{"compound": "a-SiO2 with CH3 bonded to surface Si at 4.1 groups/nm²", "system": "C atom (in a molecule with no bond to the surface; bonded to 3 H and N; one of 4 alike) of intact adsorbed Hf(NEtMe)4, θ = 0.69 nm⁻²", "method": "r2SCAN ΔSCF on r2SCAN+rVV10 geometries", "remark": "its lab check passed, but had no case like this; one small patch, and a learned potential made the glass", "C 1s binding energy (referenced to the vacuum level of the adsorbate-free surface, calibrated to one measured line) [eV]": 290.09}
{"compound": "clean NiSi(010) surface (indexed in Pnma with b as the shortest axis)", "system": "Cl atom (in BCl2; bonded to B) of reacted BCl3 (split into BCl2 (on Ni and Si) and Cl (on Si)), θ = 0.89 nm⁻²", "method": "RPBE ΔSCF on r2SCAN+rVV10 geometries", "remark": "not checked against measurements; the thin slab distorts; the surface is metastable, as it has a lower form; other products may be lower", "Cl 2p3/2 XPS chemical shift referenced to Cl bonded to B in the free BCl3 molecule after addition of the adsorbate-free surface's work function [eV]": -3.70}